HfTa2WO10 (P4mm) by DFT-PBEsol → lowest optical phonon at the zone centre (negative if imaginary) -25.07 cm⁻¹